Simulation summary

Sc₂AlInSi₄O₁₄ [C2, No. 5] | PBE (remark: doubtful: it includes the strain energy of another functional's geometry) | mixing enthalpy with respect to C2 ScInSi₂O₇ and C2 ScAlSi₂O₇ 14.21 meV per atom